Simulation summary

According to transition-state theory on optB88-vdW//r2SCAN+rVV10, MoO2Cl2 adsorbed on a full inhibitor layer of (dimethylamino)dimethyl(octyl)silane (bound by SiMe2(nOct)(NMe2) → SiC12H28N* + ½ H2; 2.6 per nm²) on clean Mo(110) surface (1.54 nm² cell, gas at 10 Pa) (remark: not checked against measurements; the adsorbed precursor is ionized, so this holds only at about one per cell; with estimated vibrations) has a log10(equilibrium coverage) of the molecularly adsorbed species at 400 °C, as a fraction of sites and with reactions neglected of -2.4.
According to transition-state theory on ωB97M-V//r2SCAN+rVV10, tricarbonyl(2,3-dimethylbutadiene)ruthenium adsorbed on 4H-SiC(0001):H (one Si–H bond per topmost Si) (0.98 nm² cell, gas at 10 Pa) (remark: not checked against measurements; on the hexagonally stacked one of this polytype's two terraces) has a log10(equilibrium coverage) of the molecularly adsorbed species at 250 °C, as a fraction of sites and with reactions neglected of -9.2.
According to transition-state theory on HSE06-D3(BJ)//r2SCAN+rVV10, H2 adsorbed on amorphous Si3N4 with 4.3 NH2 and 4.3 NH per nm², carrying the product of N-H* + Ru(dmpd)2 → N-Ru(dmpd)* + Hdmpd (1.16 nm² cell, gas at 10 Pa) (remark: not checked against measurements; one patch of a glass that a learned potential made; the precursor's own reaction is doubtful; the slab has a lower form) has a log10(equilibrium coverage) of the molecularly adsorbed species at 250 °C, as a fraction of sites and with reactions neglected of -9.4.
At the transition-state theory on rev-vdW-DF2//r2SCAN+rVV10 level, H2 adsorbed on amorphous MoO3 with 4.1 OH per nm² (a model of molybdenum's native oxide), carrying the product of Ru(dmbd)(CO)3 → Ru(dmbd)(CO)2* + CO (1.46 nm² cell, gas at 10 Pa) (remark: not checked against measurements; one patch of a glass that a learned potential made; the precursor's own reaction is doubtful) shows a log10(equilibrium coverage) of the molecularly adsorbed species at 250 °C, as a fraction of sites and with reactions neglected of -12.4.
At the transition-state theory on optB88-vdW//r2SCAN+rVV10 level, tricarbonyl(trimethylenemethane)ruthenium adsorbed on a full inhibitor layer of dichlorodimethylsilane (bound by SiMe2Cl2 → SiC2H6Cl* + Cl*; 1.7 per nm²), less one molecule per cell, on bare TiN(100) (1.78 nm² cell, gas at 10 Pa) (remark: not checked against measurements; its electronic state is in doubt; with estimated vibrations) shows a log10(equilibrium coverage) of the molecularly adsorbed species at 250 °C, as a fraction of sites and with reactions neglected of -3.9.
At the transition-state theory on rev-vdW-DF2//r2SCAN+rVV10 level, H2 adsorbed on a full inhibitor layer of acetylacetone (enol) (bound by Hacac → C5H7O2* + ½ H2; 2.4 per nm²) on clean Pt(111) surface (1.67 nm² cell, gas at 10 Pa) (remark: r2SCAN+rVV10 missed its lab check on layers' densities and losses) shows a log10(equilibrium coverage) of the molecularly adsorbed species at 250 °C, as a fraction of sites and with reactions neglected of -7.0.
At the transition-state theory on ωB97M-V//r2SCAN+rVV10 level, bis(N,N'-diisopropylacetamidinato)manganese adsorbed on a full inhibitor layer of (dimethylamino)trimethylsilane (bound by SiMe3(NMe2) + H* → SiC3H9* + C2H7N; 0.7 per nm²) on methylated amorphous SiO2 with 2.8 × 10¹⁴ Si-CH3/cm² and 1.4 × 10¹⁴ OH/cm² (SiOCH model) (1.45 nm² cell, gas at 10 Pa) (remark: not checked against measurements; one patch of a glass that a learned potential made; the slab may have a lower form; with estimated vibrations) shows a log10(equilibrium coverage) of the molecularly adsorbed species at 250 °C, as a fraction of sites and with reactions neglected of -6.0.
At the transition-state theory on r2SCAN+rVV10 level, tricarbonyl(trimethylenemethane)ruthenium adsorbed on a full inhibitor layer of pyridine (bound by pyridine → pyridine*; 1.9 per nm²) on disordered RuO2 adlayer on Ru(0001) with surface OH coverage of 3.8 per nm² (model of native RuOx on Ru) (1.57 nm² cell, gas at 10 Pa) (remark: not checked against measurements; one patch of a glass that a learned potential made; the reference layer relaxed to a lower form; with estimated vibrations) shows a log10(equilibrium coverage) of the molecularly adsorbed species at 250 °C, as a fraction of sites and with reactions neglected of -4.0.
According to transition-state theory on rev-vdW-DF2//r2SCAN+rVV10, tricarbonyl(trimethylenemethane)ruthenium adsorbed on clean Rh(111) surface (0.99 nm² cell, gas at 10 Pa) (remark: this method missed its lab check on desorption; its electronic state is in doubt; r2SCAN+rVV10's magnetism here may be an artefact) has a log10(equilibrium coverage) of the molecularly adsorbed species at 250 °C, as a fraction of sites and with reactions neglected of 0.0.
According to transition-state theory on r2SCAN+rVV10, SiH3(NSi2H6) adsorbed on a full inhibitor layer of aniline (bound by aniline → C6H6N* + ½ H2; 5.4 per nm²) on clean Cu(111) surface (1.48 nm² cell, gas at 10 Pa) (remark: not checked against measurements; with estimated vibrations) has a log10(equilibrium coverage) of the molecularly adsorbed species at 250 °C, as a fraction of sites and with reactions neglected of -9.8.
According to transition-state theory on r2SCAN+rVV10, tetrakis(dimethylamido)hafnium adsorbed on a full inhibitor layer of 1,2-ethanedithiol (bound by ethanedithiol → C2H5S2* + ½ H2; 3.2 per nm²), less one molecule per cell, on bare Ru(0001) (1.57 nm² cell, gas at 10 Pa) (remark: not checked against measurements; with estimated vibrations) has a log10(equilibrium coverage) of the molecularly adsorbed species at 250 °C, as a fraction of sites and with reactions neglected of -5.2.
At the transition-state theory on optB88-vdW//r2SCAN+rVV10 level, H2O adsorbed on a full inhibitor layer of ethanol (bound by EtOH + OH* → C2H5O* + H2O; 5.6 per nm²) on native copper oxide modeled as Cu2O(100) with 5.6 bridging OH nm⁻² (1.43 nm² cell, gas at 10 Pa) (remark: r2SCAN+rVV10 missed its lab check on layers' densities and losses) shows a log10(equilibrium coverage) of the molecularly adsorbed species at 250 °C, as a fraction of sites and with reactions neglected of -10.3.
At the transition-state theory on optB88-vdW//r2SCAN+rVV10 level, (cyclopentadienyl)tris(dimethylamido)hafnium adsorbed on a full inhibitor layer of ethanethiol (bound by EtSH → C2H5S* + ½ H2; 6.1 per nm²) on clean W(110) surface (1.48 nm² cell, gas at 10 Pa) (remark: not checked against measurements; with estimated vibrations) shows a log10(equilibrium coverage) of the molecularly adsorbed species at 250 °C, as a fraction of sites and with reactions neglected of -9.0.
At the transition-state theory on r2SCAN+rVV10 level, bis(ethylcyclopentadienyl)ruthenium adsorbed on clean Ir(111) surface (1.02 nm² cell, gas at 10 Pa) (remark: crowded by its periodic images; the adsorbed molecule has a nearly broken bond) shows a log10(equilibrium coverage) of the molecularly adsorbed species at 250 °C, as a fraction of sites and with reactions neglected of 0.0.
At the transition-state theory on ωB97M-V//r2SCAN+rVV10 level, methoxo(methyl)bis(methylcyclopentadienyl)hafnium adsorbed on OH/H-terminated Si(100)-(2×1) (one of each per dimer, all OH on the same side of the dimer row) (1.18 nm² cell, gas at 10 Pa) (remark: not checked against measurements) shows a log10(equilibrium coverage) of the molecularly adsorbed species at 250 °C, as a fraction of sites and with reactions neglected of -6.2.
At the transition-state theory on optB88-vdW//r2SCAN+rVV10 level, tetrakis(dimethylamido)hafnium adsorbed on a full inhibitor layer of FC6H4NH2 (bound by FC6H4NH2 + OH* → C6H5NF* + H2O; 3.3 per nm²) on amorphous HfO2 with 6.7 OH per nm² (1.19 nm² cell, gas at 10 Pa) (remark: not checked against measurements; one patch of a glass that a learned potential made; with estimated vibrations) shows a log10(equilibrium coverage) of the molecularly adsorbed species at 250 °C, as a fraction of sites and with reactions neglected of -5.2.
According to transition-state theory on rev-vdW-DF2//r2SCAN+rVV10, bis(ethylcyclopentadienyl)ruthenium adsorbed on a full inhibitor layer of butanethiol (bound by BuSH → C4H9S* + ½ H2; 6.5 per nm²) on bare NiAl(110) (0.92 nm² cell, gas at 10 Pa) (remark: not checked against measurements; crowded by its periodic images; with estimated vibrations) has a log10(equilibrium coverage) of the molecularly adsorbed species at 250 °C, as a fraction of sites and with reactions neglected of -8.9.
At the transition-state theory on HSE06-D3(BJ)//r2SCAN+rVV10 level, MoCl5 adsorbed on a full inhibitor layer of benzoic acid (bound by PhCOOH + OH* → C7H5O2* + H2O; 4.5 per nm²), less one molecule per cell, on a-Al2O3 with a surface OH coverage of 7.2 per nm² (1.11 nm² cell, gas at 10 Pa) (remark: not checked against measurements; one patch of a glass that a learned potential made; the slab has a lower form; with estimated vibrations) shows a log10(equilibrium coverage) of the molecularly adsorbed species at 400 °C, as a fraction of sites and with reactions neglected of -6.9.
At the transition-state theory on optB88-vdW//r2SCAN+rVV10 level, tetrakis(dimethylamido)hafnium adsorbed on a full inhibitor layer of 3-hexyne (bound by hexyne → C6H9* + H*; 2.6 per nm²), less one molecule per cell, on bare C54-TiSi2(001) (1.57 nm² cell, gas at 10 Pa) (remark: not checked against measurements; the slab has a lower form; with estimated vibrations) shows a log10(equilibrium coverage) of the molecularly adsorbed species at 250 °C, as a fraction of sites and with reactions neglected of -1.5.
According to transition-state theory on HSE06-D3(BJ)//r2SCAN+rVV10, (1-ethyl-1,4-cyclohexadiene)(ethylbenzene)ruthenium adsorbed on a-InGaZnO4 with a surface OH coverage of 6.9 per nm² (1.16 nm² cell, gas at 10 Pa) (remark: not checked against measurements; crowded by its periodic images; one patch of a glass that a learned potential made; the slab has a lower form) has a log10(equilibrium coverage) of the molecularly adsorbed species at 250 °C, as a fraction of sites and with reactions neglected of -2.5.
At the transition-state theory on ωB97M-V//r2SCAN+rVV10 level, bis(ethylcyclopentadienyl)ruthenium adsorbed on GaN(0001) with θ(OH) = 0.75 and θ(H2O) = 0.25 per top-layer Ga atom (1.05 nm² cell, gas at 10 Pa) (remark: not checked against measurements; the polar slab has an unscreened field; the slab has a lower form) shows a log10(equilibrium coverage) of the molecularly adsorbed species at 250 °C, as a fraction of sites and with reactions neglected of -6.1.
According to transition-state theory on optB88-vdW//r2SCAN+rVV10, HfCl4 adsorbed on a full inhibitor layer of trimethoxy(propyl)silane (bound by Si(nPr)(OMe)3 → SiC6H15O3* + ½ H2; 1.4 per nm²), less one molecule per cell, on clean Co(0001) surface (1.47 nm² cell, gas at 10 Pa) (remark: not checked against measurements; the inhibitors move aside, over an unknown barrier; with estimated vibrations) has a log10(equilibrium coverage) of the molecularly adsorbed species at 250 °C, as a fraction of sites and with reactions neglected of 0.0.
According to transition-state theory on optB88-vdW//r2SCAN+rVV10, tetrakis(dimethylamido)hafnium adsorbed on a full inhibitor layer of 3-hexyne (bound by hexyne + H* → C6H11*; 2.7 per nm²), less one molecule per cell, on native oxide of tungsten, modeled as amorphous WO3 with 4.1 OH per nm² (1.46 nm² cell, gas at 10 Pa) (remark: not checked against measurements; one patch of a glass that a learned potential made; with estimated vibrations) has a log10(equilibrium coverage) of the molecularly adsorbed species at 250 °C, as a fraction of sites and with reactions neglected of -3.7.